crystal & system & method & remark & F 1s binding energy (referenced to the vacuum level of the adsorbate-free surface, calibrated to one measured line) [eV] \\
\hline
bare MgO(100) & F atom (bonded to 2 Mg of the surface) of reacted F2 (split into 2 × F (on Mg)), coverage 0.71 per nm² & HSE06 ΔSCF on r²SCAN+rVV10 geometries & its lab check passed, but had no case like this; other products may be lower & 687.75 \\